First-principles data

cubic boron arsenide (space group No. 216), (110) slab, 20.4 Å thick film; HSE06@PBE; ionization energy 5.4 eV
Al4PSb2As (space group No. 82); MACE-MPA-0 (machine-learned potential); longitudinal speed of sound in a polycrystal 5.403 km/s; transverse speed of sound in a polycrystal 2.939 km/s; elastic Debye temperature 332.1 K
Zn4MgO5 (space group No. 160); HSE06@PBE; computed widest gap near the Fermi level 2.642 eV; computed gap between filled and empty levels 2.642 eV; vs measured: Zn0.8Mg0.2O (alloy, wurtzite, P63mc): optical gap 3.75 eV (film, 300 K, nominal composition, Mg fraction 0.1725 by EDX, Tauc plot of absorption)
MgCdZnO3 (space group P3m1); GGA-PBE; lowest optical phonon at the zone centre (negative if imaginary) 50.29 cm⁻¹
h-MgO (space group P63/mmc), (10-10) surface, 15.1 Å film; HSE06@PBE; ionization energy 6.5 eV; vs measured: MgO (Fm-3m): ionisation energy 6.7 eV (MIES)
Zn2Mg5O7 (space group No. 12); GGA-PBE; mean electron effective mass 0.31 m_e
TaTiSi4 (space group No. 22), point defect Mo(Ti), 1/6 substitution; GGA-PBEsol; substitution energy 0.8 eV
Tl4In4ICl3Br4 (space group I4mm); PBE0@PBE; computed band gap 2.9 eV
infinite-layer CuCaO2, neutral point defect Cu(Ca), 32-atom supercell; GGA-PBE; density of states within about 0.4 eV of the Fermi level 0.253 states/eV per atom
wurtzite aluminium phosphide (space group No. 186), (11-20) slab, 9.7 Å thick film; PBE0@PBE; computed smallest direct gap 3.312 eV; vs measured: bulk AlP (F-43m): smallest direct gap 3.56 eV (300 K)
InAl2F9 (space group No. 164); GGA-PBE; computed band gap 5.3 eV
GaLaTe3 (space group No. 156); RPBE+D3; volume 36 Å³/atom
zinc thioaluminate (space group No. 227), neutral point defect F(i), vs. pure elements, 28 atoms/cell; SevenNet-0+D3(BJ) (machine-learned potential); formation energy -1.2 eV
NiCoV2Si2 (space group No. 115), neutral point defect Si(Ni), vs. pure elements, 24 atoms/cell; GGA-PBE; formation energy 2.2 eV
Mn2FeNi (space group P4mm); DFT-LDA (remark: doubtful); density of states within about 0.2 eV of the Fermi level 1.371 states/eV per atom; mean Fermi velocity 2.569 10⁵ m/s; spin polarisation near the Fermi level 13.76 %; largest spin moment on one atom 1.510 μB
rock-salt aluminum arsenide (space group No. 225), (001) slab, 10.6 Å thick film; PBE+D3(BJ); work function 4.7 eV